Simulation summary

rutile titanium(IV) oxide, Os at the Ti position (OsTi), charge +2, spin 1, about C2h symmetry, nucleus: Ti with 6 O at 1.84 to 2.09 Å, 3.05 Å from the atom with the most spin, mean of 2 alike; DD-PBE0 on HSE06 geometries (remark: hardly checked against measurements for such a metal); ⁴⁷Ti isotropic hyperfine coupling constant -5.92 MHz; A_dip(⁴⁷Ti) (A∥ = A_iso + 2A_dip) -0.70 MHz
monoclinic ZrO2 (P21/c), Mo on Zr's site, charge 0, spin 1, about C1 symmetry, nucleus: Mo with 7 O at 2.02 to 2.21 Å, part of the defect and with the most spin; PBEsol on HSE06 geometries; spin density integrated over the atom's Voronoi cell 1.504 electrons
Si(111) slab with H atoms on the remaining surface sites, band of the rock of GeH3 bonded to Si (mixed with the motion of the slab's own bonds; 4 modes per cell) at the reacting site after the step Ge2H6(g) → GeH3* + GeH3* (at two neighbouring top atoms (bare Si and bare Si)), simulation cell of 1.2 nm²; PBEsol (remark: not checked against measurements; the product may have lower forms; less sure, as it couples to atoms that were held); out-of-plane IR intensity per cell 0.0 km/mol
α-quartz SiO2 (P3221), Al on Si's site next to Hf on Si's site, charge 0, spin 1/2, about C1 symmetry, nucleus: Si with 4 O at 1.60 to 1.62 Å, 3.48 Å from the atom with the most spin; r2SCAN on HSE06 geometries (remark: HSE06, which gave the structure, may spread the hole too far); spin density integrated over the atom's Voronoi cell -0.002 electrons
a-In-Zn-O (cation ratio In:Zn = 5:1), O atom (neighbours In at 2.05 Å (which has 5 O), In at 2.06 Å (5 O), In at 2.14 Å (5 O)), sample 2, generated by quenching, no defect introduced, smeared by 1 eV, energy axis anchored to the peak position measured for ZnO; r2SCAN with half a core hole (remark: such values missed their lab check; a learned potential made the glass); photon energy of the 5th of 5 absorption maxima at the oxygen K edge 543.5 eV
h-boron nitride (P63/mmc), B-on-N antisite defect (BN), at the measured lattice, charge -1, spin 1/2, about C3v symmetry, nucleus: N with 3 B at 1.42 to 1.46 Å, 2.61 Å from the atom with the most spin, mean of 6 alike; DD-PBE0 on HSE06 geometries; a_iso(¹⁴N) -0.47 MHz; axial part b of the ¹⁴N hyperfine interaction (A∥ = a_iso + 2b) 0.52 MHz; ¹⁴N nuclear quadrupole coupling constant -0.71 MHz; spin density integrated over the atom's Voronoi cell 0.011 electrons
F transport along the Σ5 (001) twist grain boundary in fcc Ir; PBEsol (remark: the same calculation in r2SCAN missed its lab check); ΔE for moving the solute from its most stable bulk Ir site to the segregation site (negative = downhill) -1.49 eV
amorphous Ga-Zn oxide (Ga:Zn = 1:2), Zn atom (bonded to 4 O; 2.94 Å from the defect) at an O vacancy with one H 3.9 Å away (charge -1; as H on metal; the missing O was bonded to 1 Ga and 3 Zn; the metals nearest to the vacant site are Zn at 1.5 Å, Zn at 1.6 Å, Zn at 1.8 Å, Zn at 2.0 Å and Zn at 3.3 Å); r2SCAN (remark: such values missed their lab check; a learned potential made the glass; metals trap two of the electrons, and in HSE06 such forms are almost never as stable as charge +1); electric quadrupole interaction constant C_Q(⁶⁷Zn) 26.8 MHz; asymmetry parameter of the nuclear quadrupole interaction 0.47
CH3F adsorbed on Al/Cu-terminated θ-CuAl2(101); rev-vdW-DF2; adsorption-induced change in zero-point energy 0.02 eV; sum of net atomic Bader charges over the adsorbate -0.07 e; work-function difference between the surface with and without the adsorbate, one adsorbate per 1.41 nm² -0.35 eV; largest harmonic frequency of the adsorbed species 3047 cm⁻¹
cubic yttrium sesquioxide (Ia-3), Zn at the Y position (ZnY), charge +1, spin 1, on the Y site with 6 O at a mean 2.28 Å, about C2 symmetry, nucleus: O with 3 Y at 2.26 to 2.36 Å, with the most spin, mean of 2 alike; HSE06 (remark: a lower, rearranged state exists); ¹⁷O principal hyperfine coupling constant (smallest in magnitude) 39.9 MHz; intermediate-magnitude principal value of the ¹⁷O hyperfine tensor 40.6 MHz; largest-magnitude principal value of the ¹⁷O hyperfine tensor -143 MHz; core-polarisation term of the isotropic ¹⁷O HFCC 52.0 MHz
lone Re atom on otherwise adsorbate-free θ-TaN(0001) with Ta as the outermost layer; transition-state theory on rev-vdW-DF2 (remark: the same calculation in r2SCAN+rVV10 missed its lab check on barriers); rate constant k_hop(25 °C) per path, easiest direction 720000 s⁻¹; rate constant k_hop(100 °C) per path, easiest direction 1.4e+07 s⁻¹; rate constant k_hop(250 °C) per path, easiest direction 4.2e+08 s⁻¹; rate constant k_hop(400 °C) per path, easiest direction 2.8e+09 s⁻¹
clean Mo(110) surface, band of the bend of SiH bonded to three Mo (the lower in wavenumber of 2 such; one mode per cell) at the reacting site after the step SiH3(NiPr2) → SiH3* + NiPr2*, simulation cell of 1.1 nm²; r2SCAN+rVV10 (remark: such values missed their lab check in r2SCAN+rVV10; the product may have lower forms); ν̃_harm 499 cm⁻¹; harmonic frequency of the deuterated isotopologue (D replacing H) 380 cm⁻¹